First-principles data

crystal & case & method & remark & result \\
\hline
clean (110) surface of tungsten & reaction [C6H5N]H* + SiH3(NiPr2) → [C6H5N]SiH3* + HNiPr2 (SiH3(NiPr2) = (diisopropylamino)silane) at a full inhibitor layer of aniline (bound by aniline → C6H6N* + ½ H2; 2.7 per nm²), simulation cell cross-section 1.48 nm² & r2SCAN+rVV10 & an unconfirmed saddle; other bonds change too & transition-state H-N distance of the reacting pairs, shorter of the two 1.28 Å; longer of the two reacting H-N distances at the TS 1.38 Å; transition-state Si-N distance of the reacting pairs, shorter of the two 1.78 Å; longer of the two reacting Si-N distances at the TS 1.94 Å \\
wurtzite CoO(0001) with 5.7 bridging OH per nm² (a model of cobalt's native oxide) & reaction O-H* + Hf(NMe2)4 → O-Hf(NMe2)3* + HNMe2 (Hf(NMe2)4 = tetrakis(dimethylamido)hafnium) at a full inhibitor layer of 3-hexyne (bound by hexyne + H* → C6H11*; 2.8 per nm²), less one molecule per cell,, 1.40 nm² cell & r2SCAN+rVV10 & - & reacting H–N bond distance at the saddle point 2.59 Å; reacting Hf–O bond distance at the saddle point 3.16 Å; reacting O–H bond distance at the saddle point 0.96 Å; reacting Hf–N bond distance at the saddle point 2.06 Å \\